Computed values

N12 predicts that La<sub>6</sub>PS<sub>5</sub> (C2/m) has a density of states within about 0.4 eV of the Fermi level of 0.714 states/eV per atom.

mBEEF gives the (110) surface of VW3 (Fm-3m) (4.4 Å film) (remark: doubtful: it includes the strain energy of another functional's geometry) a surface energy of 3.3 J/m2.

PET-OMat-S (machine-learned potential) gives an Ag substitutional on Ca (AgCa) in calcium copper oxide Ca<sub>2</sub>Cu<sub>3</sub>O<sub>5</sub> (Cmmm) (1/8 substitution) a substitution energy of 6.1 eV.

HSE06 predicts that an I substitutional on S (IS) (site 1 of 2) in ordered GeS<sub>0.25</sub>Se<sub>0.75</sub> (Pm) (1/4 substitution) (remark: doubtful: it includes the strain energy of another functional's geometry) has a substitution energy of 1.4 eV.

r²SCAN gives ordered In<sub>0.5</sub>Ga<sub>0.5</sub>As<sub>0.5</sub>Sb<sub>0.5</sub> (110) (P222<sub>1</sub>) (17.3 Å slab) an electron affinity of 4.2 eV.

Experimentally, MnNi3 (Pm-3m) has an ordered moment of 3.18 μB (Cu3Au type, ordered, for Mn, 298 K, neutron diffraction). LDA gives Cu3Au-type MnNi<sub>3</sub> a density of states within about 0.4 eV of the Fermi level of 1.292 states/eV per atom, a spin polarisation near the Fermi level of 23.97 % and a largest spin moment on one atom of 2.932 μB.

HSE06 predicts that the (100) facet of sodium magnesium tin selenide Na<sub>2</sub>MgSnSe<sub>4</sub> (I-4) (17.2 Å slab) has an electron affinity of 3.9 eV.

r²SCAN predicts that a Ge substitutional on Cu (GeCu) in rhombohedral perovskite LaCuO<sub>3</sub> (1/8 substitution) (remark: doubtful) has a substitution energy of -3.5 eV.

PBEsol gives Ti<sub>3</sub>Pd<sub>3</sub>Ge<sub>2</sub>Si (10-10) (P-62m) (22.6 Å slab) a surface energy of 2.2 J/m2.

HSE06 gives Ag<sub>2</sub>GeSbS<sub>4</sub> (110) (Pmn2<sub>1</sub>) (10.3 Å slab) an ionization energy of 5.4 eV.

HSE06 gives K<sub>2</sub>HF (R-3m) a computed widest gap near the Fermi level of 4.728 eV and a computed gap between filled and empty levels of 4.728 eV.

PBEsol predicts that ScZnIn (P-62m) has a bulk modulus of 80 GPa.

PBEsol gives La3ScO6 (Amm2) a formation energy of -3.5 eV/atom.

vdW-DF3-opt1 gives the (010) surface of Zr2Ta3Si4 (P21/c) (13.6 Å film) a work function of 3.9 eV.

PET-OMat-S (machine-learned potential) predicts that intermetallic Ni<sub>2</sub>CuAl (110) (Pmmm) (8.2 Å slab) has a surface energy of 1.7 J/m2.

SOGGA predicts that a neutral In vacancy defect (VIn) (5-fold site) in intermetallic Sr<sub>3</sub>In<sub>8</sub>Sn<sub>3</sub> (C2/m) (28-atom simulation cell) has a density of states within about 0.4 eV of the Fermi level of 0.432 states/eV per atom.

B3LYP predicts that a Cl substitutional on O (ClO) in CaOF (C2/m) (1/8 substitution) has a computed widest gap near the Fermi level of 3.372 eV, a computed gap between filled and empty levels of 3.372 eV, a net spin moment of the cell of 1 μB and a largest spin moment on one atom of 0.661 μB.

r²SCAN predicts that a neutral Hf vacancy defect (Va<sub>Hf</sub>) in hafnium zirconium vanadium nitride HfZr<sub>2</sub>V<sub>2</sub>N<sub>5</sub> (R-3m) (40-atom supercell, referenced to the pure elements) (remark: doubtful) has a formation energy of 1.9 eV.

r²SCAN predicts that a Hf substitutional on Nb (HfNb) in niobium sulfide NbS (P3m1) (1/18 substitution) has a substitution energy of -1.1 eV.

r²SCAN+rVV10 gives the (001) surface of MgFeF4 (C2/c) (7.1 Å film) (remark: doubtful: it includes the strain energy of another functional's geometry) a surface energy of 0.8 J/m2.

HISS predicts that a Zr substitutional on Ti (ZrTi) in ordered Hf<sub>0.75</sub>Ti<sub>0.25</sub>Al<sub>2</sub> (R3m) (1/4 substitution) has a density of states within about 0.4 eV of the Fermi level of 0.229 states/eV per atom.

r²SCAN predicts that intermetallic MgNi<sub>2</sub>In<sub>4</sub> (10-11) (R-3m) (11.1 Å slab) has a density of states within about 0.2 eV of the Fermi level of 0.534 states/eV per atom.

rVV10 gives a sheet of CdAt2 (R-3m) (4 layers) a hole mass (harmonic mean over directions) of 0.537 m_e.

r²SCAN gives LiV3O8 (P21/m) a lattice constant a of 6.687 Å, a lattice constant b of 3.547 Å and a lattice constant c of 11.74 Å.

optB88-vdW gives a neutral W vacancy defect (VW) in hafnium tungsten silicide HfWSi (Pnma) (24-atom supercell, referenced to the pure elements) (remark: doubtful: it includes the strain energy of another functional's geometry) a formation energy of 1.9 eV.

LDA predicts that a neutral Mg-on-Zn antisite defect (MgZn) (site 3 of 3) in ordered Mg<sub>0.25</sub>Zn<sub>0.75</sub>S<sub>0.5</sub>Se<sub>0.5</sub> (Pm) (32-atom supercell, referenced to the pure elements) (remark: doubtful: it includes the strain energy of another functional's geometry) has a formation energy of -1.4 eV.

TPSSh predicts that a F substitutional on O (FO) (site 4 of 4) in monazite-type CaSeO<sub>4</sub> (P2<sub>1</sub>/c) (1/16 substitution) has a computed widest gap near the Fermi level of 2.866 eV, a computed gap between filled and empty levels of 1.700 eV, a net spin moment of the cell of 1 μB and a largest spin moment on one atom of 0.244 μB.

rVV10 gives a sheet of MoO2Cl2 (Pmc21) (1 layer) an electron affinity of 6.0 eV.

r²SCAN gives intermetallic Pt<sub>5</sub>Cu<sub>7</sub> (010) (C2/m) (12.1 Å slab) a work function of 4.8 eV.

r²SCAN gives Ta2RuN3 (P-62m) a lattice constant a of 5.149 Å, a lattice constant c of 2.881 Å, a density of 12.67 g/cm³, a mean distance to the nearest neighbour of 2.067 Å and a shortest distance between two atoms of 2.030 Å.

r²SCAN+rVV10 gives intermetallic CrIr<sub>4</sub> (001) (I4/m) (7.5 Å slab) (remark: doubtful: it includes the strain energy of another functional's geometry) a surface energy of 3.2 J/m2.

WC predicts that an In substitutional on Al (InAl) (site 1 of 2) in gallium aluminum phosphide Ga<sub>3</sub>Al<sub>4</sub>P<sub>7</sub> (Imm2) (1/8 substitution) (remark: doubtful: it includes the strain energy of another functional's geometry) has a substitution energy of 0.9 eV.